Relaxed structures from a DFT study of these cases:
- C on O's site with added H near the interface of amorphous Al2O3 on amorphous InGaZnO4
- C on O's site near the interface of amorphous Al2O3 on amorphous InGaZnO4

They can include metastable forms and reference structures, such as a clean host or a free molecule. Learned potentials proposed many of the starting structures, and made any amorphous part.

A periodic cell (Al52CGa20HIn20O157Zn20, charge +4, net moment 1 μB), relaxed in r2SCAN:
271
Lattice="11 0 0 0 11 0 0 0 25.6374" pbc="T T T"
O 7.534 9.473 0.239
O 0.247 9.912 0.245
Ga 8.278 3.752 0.294
In 2.576 3.929 0.524
O 5.644 7.175 0.635
Zn 6.957 0.26 0.718
Zn 3.543 0.501 0.699
In 9.38 9.079 1.021
Ga 5.68 5.297 1.062
O 8.965 5.299 1.14
In 3.548 7.497 1.122
O 5.832 3.244 1.16
In 10.935 6.134 1.172
O 1.371 7.713 1.164
O 3.828 5.36 1.402
O 9.095 2.636 1.556
Zn 10.984 2.907 1.644
O 3.143 2.161 1.728
O 3.281 9.852 1.718
O 0.432 0.979 1.755
Zn 1.409 9.635 1.837
O 0.945 4.465 2.221
O 5.755 0.279 2.396
O 8.722 10.64 2.395
Ga 5.59 2.121 2.523
O 9.628 7.549 2.528
O 6.388 5.593 2.856
Zn 8.407 5.885 2.935
Ga 10.294 0.341 3.021
O 4.285 7.729 3.136
Zn 8.7 2.931 3.382
Ga 2.781 2.03 3.51
O 0.319 9.754 3.479
In 4.241 9.915 3.568
O 7.019 2.179 3.743
O 1.035 6.738 3.78
O 4.52 2.763 3.924
Zn 4.936 4.76 3.896
Ga 1.374 4.905 3.985
Ga 10.69 7.994 3.97
In 7.34 10.961 4.067
O 9.391 4.453 4.332
Zn 2.855 7.164 4.319
In 6.026 7.378 4.305
O 9.983 1.506 4.407
O 2.924 0.456 4.481
O 1.591 3.021 4.468
O 3.195 5.229 4.629
O 5.979 9.455 4.599
O 7.966 6.934 4.905
Zn 1.491 10.111 4.992
O 2.953 8.879 5.191
Ga 5.832 2.513 5.389
Zn 10.761 3.217 5.381
O 8.728 10.058 5.415
O 6.177 4.345 5.506
O 10.686 8.187 5.787
O 6.758 1.021 5.902
In 8.227 5.069 5.929
O 0.831 4.886 5.968
O 5.126 6.894 6.192
In 2.752 3.959 6.34
In 9.794 0.55 6.358
In 8.659 8.275 6.544
Zn 2.908 0.858 6.597
O 4.303 2.356 6.567
Zn 0.291 6.552 6.699
O 0.811 10.772 6.691
O 9.888 2.586 7.045
In 3.885 8.315 6.979
Zn 5.687 5.375 7.303
O 9.375 6.35 7.327
O 1.866 2.386 7.403
O 4.216 10.441 7.431
In 6.417 10.815 7.491
O 1.761 7.673 7.605
O 7.452 4.406 7.802
O 7.032 8.842 7.81
Ga 0.824 9.295 7.796
O 3.994 4.509 8.036
O 8.484 0.422 8.058
In 8.131 2.533 8.435
Ga 4.44 2.561 8.469
O 6.108 1.715 8.617
O 10.141 9.099 8.591
In 0.364 2.939 8.683
Zn 8.638 5.498 8.954
O 4.131 8.276 9.146
O 1.96 9.763 9.302
Ga 3.906 10.233 9.317
O 5.874 6.055 9.357
O 3.464 1.175 9.509
O 9.615 3.863 9.582
Zn 2.236 7.655 9.571
In 6.309 8.077 9.618
O 10.878 1.25 9.841
Ga 4.354 5.158 9.797
In 9.335 10.894 9.886
Zn 1.54 0.416 10.114
O 1.839 3.707 10.147
O 8.384 7.076 10.135
Ga 10.018 7.959 10.063
O 5.65 10.186 10.184
O 4.628 3.395 10.303
O 0.521 6.945 10.304
Zn 6.184 1.191 10.509
O 8.1 1.544 10.527
O 3.209 6.217 10.889
Ga 3.12 2.528 10.988
In 1.024 5.221 11.303
O 9.829 9.393 11.286
In 9.293 2.907 11.526
O 2.099 1.225 11.782
Zn 7.802 6.371 11.877
Ga 4.107 7.571 11.854
O 3.389 9.33 11.856
O 5.945 7.701 11.997
O 5.192 1.184 12.134
Zn 5.069 10.301 12.241
O 8.08 4.552 12.274
O 10.888 3.868 12.352
O 3.5 3.614 12.824
O 10.021 1.287 12.896
Ga 0.822 1.125 13.049
C 4.793 3.743 13.136
Ga 9.818 8.93 13.071
O 5.249 4.896 13.18
O 8.338 7.755 13.203
O 0.583 8.206 13.348
Ga 2.268 9.165 13.363
O 3.352 7.367 13.524
Ga 5.771 2.086 13.6
O 1.165 5.527 13.608
Zn 3.185 5.468 13.587
Ga 6.639 8.268 13.746
O 7.551 2.433 13.939
H 2.253 2.808 13.945
O 6.176 10.051 13.929
Al 8.001 4.163 13.97
O 1.406 10.705 14.008
Al 0.195 4.078 14.118
O 1.328 2.583 14.185
Al 0.709 6.955 14.605
O 9.504 9.935 14.554
In 9.122 1.055 14.789
O 9.555 3.979 14.775
O 7.396 5.542 14.926
O 3.098 9.246 15.092
O 5.704 7.562 15.245
O 5.207 1.408 15.273
O 10.178 7.146 15.428
O 4.032 5.718 15.455
Al 3.65 7.563 15.463
Al 6.071 10.86 15.547
Al 5.777 5.701 15.792
O 1.952 6.82 15.788
Al 1.921 10.397 15.769
O 3.054 3.409 15.876
O 0.715 4.282 15.978
Al 8.62 6.431 15.977
Al 9.833 8.909 15.978
O 7.701 0.272 16.149
O 10.545 1.949 16.164
Al 1.388 2.524 16.172
Al 2.44 5.074 16.222
O 2.214 1.002 16.328
O 8.2 8.183 16.314
Al 4.558 2.682 16.426
O 0.429 9.589 16.418
O 5.772 4.017 16.56
Al 9.767 3.541 16.653
O 5.489 9.71 16.74
Al 6.527 8.203 16.937
O 8.882 5.096 17.109
O 8.07 2.739 17.156
O 6.618 6.338 17.322
O 3.928 7.668 17.346
Al 7.255 4.265 17.558
Al 7.84 1.089 17.748
O 2.689 10.128 17.666
Al 4.189 9.32 17.89
O 4.267 1.903 17.95
O 2.485 5.212 17.955
O 1.477 2.584 18.081
Al 2.593 1.022 18.2
Al 0.927 9.543 18.159
Al 2.728 6.883 18.439
O 10.256 3.46 18.467
O 6.445 0.486 18.637
O 1.342 7.908 18.61
O 10.172 9.064 18.646
O 9.316 0.774 18.686
O 6.735 8.473 18.692
Al 10.852 1.787 18.805
Al 1.129 4.302 18.752
O 0.862 0.214 18.852
O 0.051 5.701 18.882
Al 7.168 6.743 19.134
O 7.44 4.672 19.273
Al 9.399 4.999 19.256
O 8.899 6.781 19.327
Al 10.649 7.395 19.32
Al 5.093 1.465 19.511
O 4.538 9.314 19.649
Al 9.45 10.292 19.689
Al 6.362 9.927 19.827
O 3.311 0.836 19.91
O 3.449 6.725 20.027
O 5.928 6.339 20.328
O 1.851 4.237 20.414
O 0.432 1.917 20.512
O 5.972 2.762 20.463
O 7.966 10.189 20.531
Al 0.971 0.18 20.771
Al 6.123 4.58 20.8
Al 4.85 7.721 20.804
O 2.022 9.723 20.84
O 5.549 0.311 20.897
O 9.762 4.657 20.964
O 0.08 7.426 21.036
Al 3.733 10.401 21.004
Al 2.941 5.46 21.14
O 10.414 10.404 21.114
O 6.221 8.736 21.448
Al 1.29 2.987 21.558
O 4.367 4.534 21.653
Al 6.588 1.626 21.842
Al 1.633 8.157 21.801
Al 0.045 5.754 21.869
O 3.611 8.311 22.023
O 1.822 6.29 22.218
Al 7.581 9.603 22.164
O 8.248 2.327 22.27
O 7.165 4.84 22.295
Al 8.842 4.177 22.417
O 2.683 2.44 22.542
O 1.004 0.456 22.567
O 0.441 3.995 22.684
O 3.859 10.928 22.79
Al 4.135 3.348 22.947
Al 10.588 10.239 22.906
O 6.974 0.088 23.027
O 9.053 9.071 23.012
O 5.592 2.366 23.148
O 9.745 5.914 23.109
Al 2.469 0.84 23.35
O 0.752 8.854 23.292
O 5.005 6.456 23.53
Al 6.555 5.767 23.692
Al 4.122 7.925 23.657
Al 9.256 7.447 23.774
Al 5.341 10.835 23.777
Al 8.69 1.709 23.89
O 9.995 0.535 24.211
O 9.31 3.527 24.225
O 7.554 7.167 24.201
O 5.342 9.126 24.261
Al 0.091 3.939 24.372
O 4.051 3.476 24.712
O 2.819 8.054 24.808
O 2.143 0.516 25.007
Al 5.705 2.633 25.029
Al 1.03 8.385 25.025
O 6.687 4.623 25.088
O 7.483 1.95 25.192
O 10.256 7.645 25.237
Al 6.529 8.219 25.209
O 5.188 0.804 25.275
O 0.994 5.15 25.253
O 0.615 2.583 25.369
Al 0.435 0.747 25.516

A periodic cell (Al52CGa20HIn20O157Zn20, charge +4, net moment 1 μB), relaxed in r2SCAN:
271
Lattice="11 0 0 0 11 0 0 0 25.6374" pbc="T T T"
O 7.522 9.421 0.244
O 0.249 9.851 0.229
Ga 8.254 3.712 0.284
In 2.55 3.872 0.463
Zn 6.925 0.207 0.71
Zn 3.529 0.477 0.711
O 5.62 7.132 0.668
In 9.373 9.037 1.032
Ga 5.637 5.246 1.08
O 8.922 5.266 1.127
In 10.873 6.076 1.066
O 5.779 3.196 1.161
In 3.52 7.45 1.153
O 1.336 7.636 1.198
O 3.773 5.306 1.406
O 9.051 2.62 1.576
Zn 10.941 2.811 1.597
O 0.379 0.902 1.73
O 3.033 2.121 1.74
O 3.267 9.813 1.722
Zn 1.396 9.59 1.831
O 0.956 4.383 2.076
O 5.742 0.242 2.387
O 8.713 10.577 2.409
Ga 5.62 2.08 2.539
O 9.652 7.463 2.514
O 6.364 5.546 2.865
Zn 8.376 5.856 2.935
Ga 10.284 0.271 3.048
O 4.202 7.671 3.184
Zn 8.709 2.89 3.421
Ga 2.762 1.977 3.535
O 0.305 9.659 3.466
In 4.181 9.87 3.595
Ga 1.619 4.822 3.694
O 7.023 2.131 3.771
O 4.503 2.702 3.913
Zn 4.994 4.686 3.966
O 1.021 6.536 3.998
Ga 10.701 7.87 3.965
In 7.315 10.898 4.069
In 5.963 7.341 4.346
O 10.023 1.508 4.385
O 9.357 4.462 4.361
O 2.833 0.405 4.492
O 1.579 3.085 4.515
Zn 2.851 7.116 4.472
O 3.218 5.162 4.646
O 5.941 9.411 4.574
O 7.918 6.927 4.903
Zn 1.394 10.004 5.038
O 2.926 8.86 5.262
Ga 5.804 2.432 5.424
Zn 10.717 3.366 5.374
O 8.759 10.064 5.408
O 6.167 4.26 5.546
O 10.706 8.123 5.767
O 6.705 0.92 5.899
In 8.155 5.082 5.955
O 5.035 6.854 6.231
In 9.748 0.613 6.357
In 2.742 3.838 6.357
O 4.243 2.231 6.52
In 8.665 8.29 6.532
Zn 2.924 0.711 6.623
O 0.798 4.63 6.675
O 0.776 10.812 6.687
Zn 0.323 6.518 6.776
O 9.837 2.645 7.006
In 3.834 8.284 7.086
O 9.359 6.383 7.311
Zn 5.626 5.382 7.447
O 4.204 10.366 7.541
In 6.397 10.801 7.562
O 1.707 7.754 7.697
O 6.981 8.795 7.794
O 2.135 2.177 7.907
O 3.987 4.403 7.928
O 7.404 4.501 7.859
Ga 0.807 9.402 7.89
O 8.461 0.479 8.078
Ga 4.283 2.497 8.497
In 8.105 2.606 8.454
In 0.382 3.377 8.495
O 6.068 1.768 8.593
O 10.078 9.198 8.585
Zn 8.646 5.582 8.949
O 3.988 8.28 9.321
O 5.445 6.04 9.396
O 1.857 9.986 9.351
Ga 3.849 10.16 9.473
O 9.582 3.997 9.553
O 1.79 4.574 9.621
In 6.24 7.965 9.588
Zn 1.651 0.96 9.659
O 3.746 1 9.748
Ga 3.781 5.083 9.719
Zn 2.077 7.76 9.69
O 10.843 1.604 9.787
In 9.48 0.062 9.87
O 8.273 7.123 10.125
Ga 9.864 8.099 10.076
O 5.754 10.1 10.229
O 4.373 3.398 10.271
Zn 6.273 1.054 10.414
O 8.108 1.609 10.536
O 0.38 7.183 10.462
O 3.089 6.27 11.109
In 0.956 5.386 11.297
O 9.697 9.518 11.298
Ga 3.689 2.109 11.369
In 9.427 2.941 11.437
O 2.005 1.523 11.601
Ga 4.145 7.613 11.83
O 3.48 9.411 11.85
Zn 7.798 6.379 11.899
O 5.982 7.705 12.033
O 5.216 1.23 12.152
Zn 5.25 10.246 12.225
O 10.989 3.912 12.32
O 8.168 4.569 12.255
O 10.086 1.325 12.863
O 3.654 3.603 12.928
Ga 0.893 1.192 12.959
Ga 9.857 8.984 13.06
C 4.925 3.799 13.229
O 8.404 7.766 13.202
O 5.338 4.966 13.274
Ga 2.34 9.207 13.346
O 0.626 8.284 13.364
Zn 3.214 5.536 13.458
O 3.404 7.446 13.536
O 1.196 5.594 13.622
Ga 5.89 2.13 13.655
Ga 6.709 8.272 13.758
O 7.654 2.445 13.948
Al 8.089 4.187 13.946
O 6.264 10.077 13.92
O 1.527 10.796 13.935
H 2.306 2.848 13.999
Al 0.264 4.121 14.103
O 1.371 2.616 14.179
Al 0.75 7.022 14.619
O 9.541 9.962 14.561
In 9.207 1.07 14.771
O 9.629 4.004 14.763
O 7.465 5.558 14.912
O 3.145 9.294 15.094
O 5.75 7.578 15.233
O 5.258 1.412 15.267
O 4.055 5.752 15.428
Al 3.678 7.592 15.446
O 10.223 7.19 15.452
Al 6.134 10.869 15.55
Al 5.808 5.708 15.729
Al 1.963 10.449 15.723
O 1.987 6.868 15.806
O 3.093 3.429 15.869
O 0.764 4.307 15.976
Al 8.666 6.459 15.973
Al 9.86 8.945 16.003
O 7.757 0.301 16.138
O 10.587 1.967 16.172
Al 1.425 2.553 16.166
Al 2.486 5.105 16.192
O 2.259 1.035 16.314
O 8.218 8.204 16.302
Al 4.59 2.699 16.41
O 0.478 9.638 16.375
O 5.81 4.026 16.503
Al 9.806 3.562 16.64
O 5.532 9.722 16.729
Al 6.544 8.195 16.926
O 8.101 2.771 17.149
O 8.925 5.118 17.104
O 6.643 6.328 17.297
O 3.969 7.69 17.336
Al 7.275 4.303 17.524
Al 7.873 1.118 17.735
O 2.729 10.159 17.659
O 4.308 1.923 17.933
O 2.516 5.228 17.933
Al 4.221 9.34 17.873
O 1.51 2.592 18.074
Al 0.968 9.566 18.113
Al 2.628 1.041 18.183
Al 2.749 6.902 18.407
O 10.295 3.473 18.453
O 6.479 0.498 18.622
O 1.365 7.936 18.59
O 10.182 9.077 18.564
O 9.341 0.786 18.677
Al 1.155 4.317 18.72
O 6.739 8.464 18.684
O 0.886 0.214 18.839
Al 10.882 1.792 18.785
O 0.078 5.718 18.862
Al 7.181 6.735 19.125
O 7.446 4.695 19.248
Al 9.421 5.016 19.219
O 8.916 6.799 19.302
Al 10.671 7.412 19.287
Al 5.13 1.482 19.488
O 4.553 9.328 19.642
Al 9.465 10.285 19.652
Al 6.379 9.927 19.809
O 3.345 0.867 19.89
O 3.453 6.73 20.005
O 5.938 6.346 20.33
O 1.862 4.228 20.389
O 0.44 1.897 20.5
O 5.992 2.771 20.454
O 7.986 10.171 20.511
Al 0.977 0.163 20.758
Al 6.132 4.584 20.789
Al 4.847 7.726 20.793
O 2.064 9.73 20.844
O 5.572 0.321 20.878
O 9.753 4.664 20.93
O 0.095 7.435 21.007
Al 3.759 10.445 20.971
Al 2.944 5.458 21.113
O 10.433 10.357 21.082
O 6.214 8.744 21.444
Al 1.297 2.979 21.528
O 4.368 4.53 21.639
Al 6.591 1.625 21.833
Al 0.035 5.753 21.836
Al 1.654 8.143 21.787
O 3.606 8.238 22.041
Al 7.587 9.594 22.145
O 1.808 6.259 22.194
O 8.255 2.303 22.255
O 7.168 4.819 22.292
Al 8.854 4.159 22.392
O 2.677 2.421 22.527
O 0.996 0.429 22.56
O 0.399 3.954 22.642
O 3.869 10.914 22.768
Al 4.134 3.332 22.923
Al 10.591 10.2 22.882
O 6.975 0.068 23.027
O 9.049 9.04 22.991
O 5.595 2.359 23.136
O 9.735 5.897 23.08
Al 2.468 0.813 23.336
O 0.759 8.822 23.281
O 4.994 6.401 23.589
Al 6.55 5.718 23.704
Al 4.106 7.868 23.676
Al 9.232 7.42 23.754
Al 5.338 10.788 23.771
Al 8.674 1.668 23.878
O 9.982 0.489 24.196
O 9.293 3.496 24.219
O 7.542 7.123 24.214
Al 0.074 3.877 24.331
O 5.325 9.083 24.269
O 4.037 3.435 24.692
O 2.802 8.003 24.832
O 2.144 0.474 24.994
Al 5.692 2.598 25.021
Al 1.02 8.342 25.015
O 6.66 4.569 25.096
O 7.472 1.912 25.188
O 0.971 5.112 25.177
O 10.239 7.613 25.215
Al 6.506 8.166 25.223
O 5.17 0.769 25.262
O 0.602 2.527 25.336
Al 0.427 0.684 25.49

A periodic cell (Al52CGa20HIn20O157Zn20, charge +4, net moment 1 μB), relaxed in r2SCAN:
271
Lattice="11 0 0 0 11 0 0 0 25.6374" pbc="T T T"
Ga 8.289 3.726 0.298
O 7.541 9.472 0.251
O 0.245 9.91 0.26
In 2.577 3.942 0.514
Zn 6.929 0.249 0.688
Zn 3.535 0.519 0.681
O 5.657 7.187 0.653
In 9.381 9.071 1.043
Ga 5.695 5.307 1.057
O 8.96 5.303 1.076
In 10.926 6.131 1.138
In 3.555 7.492 1.122
O 5.848 3.242 1.174
O 1.374 7.707 1.169
O 3.843 5.358 1.407
O 9.092 2.64 1.604
Zn 10.99 2.904 1.637
O 3.112 2.173 1.69
O 3.284 9.878 1.728
O 0.429 0.975 1.76
Zn 1.414 9.626 1.843
O 0.916 4.491 2.202
O 5.799 0.282 2.409
O 9.601 7.528 2.544
O 8.748 10.606 2.46
Ga 5.724 2.124 2.55
O 6.393 5.604 2.862
Zn 8.423 5.803 2.901
Ga 10.319 0.333 3.043
O 4.285 7.731 3.139
Ga 2.83 2.019 3.47
Zn 8.816 2.914 3.472
O 0.323 9.731 3.493
In 4.24 9.912 3.573
O 7.106 2.163 3.801
O 1.023 6.744 3.807
O 4.569 2.731 3.907
Zn 4.928 4.748 3.87
Ga 1.312 4.9 3.978
Ga 10.664 7.978 3.984
In 7.34 10.935 4.09
O 9.353 4.57 4.247
Zn 2.848 7.157 4.304
In 6.028 7.362 4.314
O 1.636 3.033 4.376
O 2.92 0.461 4.481
O 10.063 1.472 4.473
O 3.189 5.226 4.601
O 5.965 9.442 4.612
O 7.912 6.947 5.048
Zn 1.487 10.113 4.995
O 2.938 8.874 5.191
Ga 5.819 2.511 5.41
O 6.162 4.336 5.502
O 8.662 10.039 5.507
Zn 0.102 2.933 5.608
O 10.649 8.168 5.806
O 6.685 0.994 5.922
O 0.826 4.866 5.94
In 8.275 5.028 5.93
O 5.085 6.888 6.191
In 2.785 4.02 6.332
In 9.747 0.515 6.417
Zn 2.87 0.888 6.587
O 4.247 2.376 6.592
In 8.643 8.239 6.624
Zn 0.277 6.524 6.684
O 0.777 10.74 6.697
O 9.787 2.578 7.049
In 3.861 8.314 6.977
O 1.609 2.419 7.123
Zn 5.701 5.384 7.279
O 9.396 6.304 7.38
O 4.192 10.447 7.409
In 6.393 10.791 7.515
O 1.745 7.648 7.604
O 7.431 4.392 7.784
Ga 0.797 9.262 7.795
O 7.028 8.839 7.912
O 3.99 4.534 8.026
O 8.435 0.393 8.11
In 8.087 2.515 8.474
Ga 4.439 2.575 8.491
O 6.085 1.713 8.638
O 10.124 9.048 8.604
In 0.288 2.932 8.682
Zn 8.592 5.463 8.985
O 4.126 8.295 9.123
O 1.939 9.734 9.296
Ga 3.86 10.256 9.287
O 3.371 1.21 9.411
O 5.891 6.056 9.352
O 9.499 3.779 9.612
Zn 2.224 7.623 9.572
O 10.857 1.163 9.691
In 6.257 8.078 9.691
Ga 4.369 5.174 9.789
In 9.304 10.866 9.931
O 1.748 3.728 9.989
Zn 1.502 0.377 10.124
Ga 10.049 7.907 10.084
O 8.406 7.041 10.172
O 5.561 10.245 10.209
O 4.568 3.402 10.283
O 0.536 6.89 10.35
Zn 6.125 1.205 10.545
O 8.049 1.48 10.582
O 3.214 6.243 10.832
Ga 3.013 2.604 10.974
O 9.831 9.363 11.284
In 1.128 5.162 11.395
In 9.227 2.846 11.61
O 2.05 1.22 11.731
Zn 7.939 6.365 11.941
Ga 4.077 7.558 11.884
O 3.349 9.309 11.884
O 5.911 7.793 11.956
O 5.088 1.302 12.158
O 10.787 3.917 12.329
O 8.022 4.531 12.318
Zn 4.949 10.391 12.279
O 2.848 3.742 12.553
O 5.233 5.062 12.69
O 10.03 1.183 12.83
Ga 0.851 1.176 13.099
Ga 9.828 8.967 13.092
H 2.323 3.207 13.212
O 8.322 7.81 13.194
C 5.782 4.192 13.292
O 0.561 8.193 13.363
Ga 2.216 9.151 13.363
O 3.336 7.233 13.511
Ga 5.804 2.15 13.583
Zn 3.253 5.285 13.633
O 1.099 5.52 13.648
Ga 6.618 8.325 13.718
O 7.636 2.34 13.877
O 6.135 10.106 13.902
Al 7.934 4.135 14.042
O 1.419 10.705 14.004
Al 0.147 4.048 14.108
O 1.175 2.594 14.206
Al 0.701 6.935 14.63
O 9.516 9.94 14.583
In 9.184 1.062 14.794
O 9.514 3.93 14.806
O 7.437 5.598 14.968
O 3.106 9.209 15.046
O 5.235 1.491 15.243
O 5.717 7.598 15.224
O 4.092 5.695 15.419
Al 3.665 7.533 15.424
O 10.19 7.162 15.483
Al 6.076 10.915 15.531
O 3.06 3.442 15.825
Al 5.819 5.747 15.844
O 1.978 6.802 15.79
Al 1.966 10.399 15.753
O 0.677 4.282 16.031
Al 8.63 6.465 16.049
Al 9.859 8.927 16.019
O 7.705 0.288 16.135
Al 1.399 2.513 16.056
Al 2.413 5.065 16.219
O 2.263 1.012 16.291
O 10.539 1.906 16.263
O 8.219 8.226 16.338
Al 4.559 2.739 16.411
O 0.472 9.594 16.399
O 5.8 4.055 16.587
Al 9.814 3.553 16.665
O 5.492 9.75 16.72
Al 6.548 8.262 16.935
O 8.892 5.098 17.147
O 8.084 2.738 17.172
O 6.646 6.405 17.335
O 3.954 7.668 17.323
Al 7.281 4.241 17.59
O 2.715 10.134 17.631
Al 7.856 1.085 17.738
O 4.293 1.939 17.924
O 2.51 5.21 17.948
Al 4.205 9.323 17.877
O 1.5 2.583 18.042
Al 0.959 9.55 18.134
Al 2.612 1.054 18.16
Al 2.748 6.884 18.418
O 10.278 3.469 18.483
O 6.456 0.501 18.635
O 1.369 7.921 18.603
O 10.187 9.067 18.601
O 9.326 0.761 18.677
Al 10.873 1.777 18.733
Al 1.136 4.29 18.724
O 6.743 8.516 18.695
O 0.885 0.208 18.828
O 0.073 5.713 18.871
Al 7.181 6.78 19.137
Al 9.418 5.017 19.241
O 7.441 4.697 19.287
O 8.915 6.804 19.314
Al 10.674 7.405 19.305
Al 5.108 1.493 19.488
O 4.541 9.33 19.643
Al 9.458 10.282 19.669
Al 6.368 9.955 19.827
O 3.336 0.86 19.871
O 3.46 6.73 20.012
O 5.943 6.371 20.335
O 1.858 4.234 20.395
O 0.442 1.912 20.47
O 5.977 2.785 20.456
O 7.978 10.194 20.529
Al 0.97 0.184 20.745
Al 6.134 4.604 20.797
Al 4.846 7.742 20.797
O 2.047 9.744 20.842
O 5.556 0.338 20.89
O 9.761 4.685 20.955
O 0.094 7.443 21.024
Al 3.745 10.447 20.975
Al 2.942 5.462 21.121
O 10.43 10.378 21.092
Al 1.286 2.982 21.53
O 6.211 8.764 21.455
O 4.375 4.554 21.655
Al 6.59 1.648 21.832
Al 1.65 8.164 21.794
Al 0.049 5.763 21.855
O 3.606 8.281 22.032
O 1.821 6.283 22.204
Al 7.588 9.614 22.159
O 8.253 2.334 22.259
O 7.174 4.849 22.297
Al 8.855 4.182 22.409
O 0.994 0.471 22.546
O 2.684 2.446 22.53
O 0.426 3.978 22.663
O 3.86 10.935 22.775
Al 4.136 3.357 22.94
Al 10.595 10.238 22.888
O 6.984 0.101 23.027
O 9.057 9.071 23.006
O 5.596 2.377 23.145
O 9.762 5.919 23.111
Al 2.462 0.842 23.332
O 0.764 8.861 23.291
O 5.013 6.457 23.58
Al 6.564 5.763 23.699
Al 4.128 7.925 23.663
Al 9.262 7.45 23.773
Al 5.342 10.842 23.762
Al 8.689 1.702 23.876
O 9.995 0.527 24.203
O 9.31 3.52 24.22
O 7.563 7.165 24.209
O 5.348 9.135 24.262
Al 0.093 3.928 24.355
O 4.054 3.479 24.709
O 2.826 8.066 24.819
O 2.134 0.505 24.989
Al 5.71 2.649 25.028
Al 1.035 8.396 25.025
O 6.679 4.608 25.088
O 7.492 1.949 25.195
O 1.004 5.142 25.23
O 10.261 7.654 25.239
Al 6.534 8.22 25.207
O 5.191 0.809 25.267
O 0.604 2.575 25.366
Al 0.43 0.742 25.512
